Calculated properties

According to r²SCAN+rVV10, the etch step (*O)3Si(OH) + HCl(g) → (*O)2SiCl(OH) + *OH (HCl breaking the Si-O back bond) on a-SiO2 slab with a trimethylsilyloxy surface density of 2.1/nm² and a surface OH density of 2.1/nm² (at the Si that starts bonded to O at 1.61, O at 1.61, O at 1.62 and O at 1.65 Å, whose 1.65 Å bond breaks, 1.45 nm² cell) (remark: one patch of a glass that a learned potential made; one site of one small amorphous model; the reference surface relaxed to a lower form; so low a frequency is only rough) has a lower limit for the imaginary reaction-coordinate frequency of the activated complex of 140 1/cm.